We ran PET-OMat-S (machine-learned potential) on Mg2ZnO3 (P-3m1) (+2% biaxial strain in the (0001) plane, other dimensions held) (remark: without LO-TO splitting) and found that its highest phonon wavenumber at q = 0 (without LO–TO splitting) is 568 cm^-1.

When SnSi5 (P3m1) is calculated with LDA, the cell volume per atom is 22.0 Å3/atom.

We ran PBEsol on PrRu3B2 (P6/mmm) (-1% isotropic strain within the (0001) plane) and found that its net spin moment is 0.02 μB/atom.

We ran SevenNet-0 (machine-learned potential) on HfTi2N3 (Immm) and found that its ΔEf is -1.80 eV/atom.

When NbMoAs2 (P-6m2) is calculated with PBE, the calculated electronic band gap is 0.00 eV.

When Janus SnSSe (P3m1) (+1.2% uniaxial strain along [11-20]) is calculated with PBE+D3(BJ), the average Poisson strain is -0.382 %.

We ran LDA on ScNbCo2Bi2 (R3m) and found that its hole effective mass (harmonic mean over directions) is 1.062 mₑ.

When Zn2SnGeO6 (R3) ((0001)-plane biaxial strain: +1.5%, cell clamped out of plane) is calculated with r2SCAN, the average electron effective mass is 0.20 mₑ.

When hcp gold (P63/mmc) is calculated with PBEsol, the DOS within ~0.2 eV of EF is 0.299 states/eV per atom and the average electron speed at the Fermi level is 12.90 10⁵ m/s.

We ran PBE on IrCuAl4 (I422) (remark: without LO-TO splitting) and found that its highest phonon wavenumber at q = 0 (without LO–TO splitting) is 336 cm^-1.

When SnSi3C2Ge2 (Pm) (-0.8% isotropic strain within the (010) plane) is calculated with r2SCAN, the cell parameter a is 5.058 Å, the length of lattice vector b is 3.607 Å, the lattice constant c is 7.190 Å, the crystallographic density Dx is 4.712 g/cm^3, the average nearest-neighbour interatomic distance is 2.036 Å and the minimum first-shell distance around Sn is 2.218 Å.

We ran SCAN on AlRu (R-3m) and found that its DOS within ~0.2 eV of EF is 0.671 states/eV per atom and its average electron speed at the Fermi level is 4.607 10⁵ m/s.

We ran AM05 on PtSi (P63mc) and found that its DOS within ~0.2 eV of EF is 0.318 states/eV per atom, its average electron speed at the Fermi level is 9.355 10⁵ m/s and its energy per atom referenced to the Pnma structure is 405.9 meV/atom.

When Ga4AlP2Bi3 (R3m) is calculated with PET-OMat-S (machine-learned potential) (remark: without LO-TO splitting), the highest phonon wavenumber at q = 0 (without LO–TO splitting) is 398 cm^-1.

We ran Stillinger-Weber (force field) on Zn7S4Se3 (R3m) (R3m configuration, 29% heteroatomic pairs) and found that its compression modulus is 83 GPa.

We ran PBEsol on InAlAsSb (P3m1) (-0.5% [11-20] uniaxial strain) and found that its calculated electronic band gap is 0.00 eV.

We ran SCAN on HfGeSiO6 (P2) and found that its cell volume per atom is 17.9 Å3/atom.

We ran PBEsol on AgCu2Sn (F-43m) and found that its DOS within ~0.2 eV of EF is 0.224 states/eV per atom and its average electron speed at the Fermi level is 11.90 10⁵ m/s.

When yttrium monoaluminate (I4/mcm) is calculated with LAK (remark: doubtful: it includes the strain energy of another functional's geometry), the ΔEf is -3.62 eV/atom. When YAlO3 (perovskite, Pnma) is measured, the formation enthalpy is -1813.4 kJ/mol (298 K).

We ran PBE on Na2ZnTe2 (P21/c) and found that its crystallographic density Dx is 3.991 g/cm^3, its average nearest-neighbour interatomic distance is 2.847 Å, its cell parameter a is 9.882 Å, its length of lattice vector b is 7.939 Å, its lattice constant c is 7.778 Å and its angle between the a and c axes of the conventional cell is 91.47 degrees.

When zinc-blende silver(I) bromide is calculated with GFN1-xTB (tight binding), the Hill shear modulus is 5.59 GPa, the VRH Young's modulus is 15.99 GPa, the single-crystal elastic constant C11 is 42.14 GPa, the single-crystal elastic constant C12 is 35.28 GPa and the single-crystal elastic constant C44 is 7.77 GPa. Measurements on AgBr (Fm-3m) find a Young's modulus of 25.3 GPa. Measurements on AgBr (rocksalt, Fm-3m) find a shear modulus of 9 GPa.

We ran PBE on vanadium(IV) sulfide (P-3m1) and found that its DOS within ~0.2 eV of EF is 0.689 states/eV per atom and its average electron speed at the Fermi level is 3.389 10⁵ m/s.

We ran PBEsol on ordered Sn0.25Ge0.375Si0.375 (P3m1) and found that its cell parameter a is 4.096 Å, its lattice constant c is 13.46 Å, its crystallographic density Dx is 4.583 g/cm^3 and its average nearest-neighbour interatomic distance is 2.463 Å.

We ran HSE06@PBE on Pb2HfZrO6 (Amm2) (external pressure of 12 GPa) and found that its calculated electronic band gap is 3.62 eV.

We ran GFN1-xTB (tight binding) on ordered Sn0.125Ge0.125Si0.75 (P1) and found that its cell volume per atom is 23.3 Å3/atom.

We ran r2SCAN on Nb2CN (Fd-3m) and found that its DOS within ~0.4 eV of EF is 0.341 states/eV per atom.

When Mo4SSe4Te3 (P3m1) is calculated with vdW-DF-cx (remark: doubtful: it includes the strain energy of another functional's geometry), the ΔEf is -0.51 eV/atom.

We ran rigid-ion Morse (force field) on Ba2TiSnO6 (Fm-3m) (+1.2% isotropic strain within the (001) plane) and found that its cell volume per atom is 13.6 Å3/atom.

We ran WC on ScPb2NbO6 (P4/mmm) (remark: doubtful) and found that its hole effective mass (harmonic mean over directions) is 0.451 mₑ.

We ran PBEsol on TiTaMo2 (Imm2) and found that its ΔEf is -0.16 eV/atom.

We ran PBE on RuCu2Co2 (I4/mmm) and found that its DOS within ~0.2 eV of EF is 0.978 states/eV per atom, its DOS spin polarization near EF is -34.51 % and its maximum atom-resolved spin moment is 1.640 Bohr magnetons.

When calcium dihydride (Fm-3m) (external pressure of 3 GPa) is calculated with PET-OMat-S+D3(BJ) (machine-learned potential) (remark: without LO-TO splitting), the highest phonon wavenumber at q = 0 (without LO–TO splitting) is 1028 cm^-1.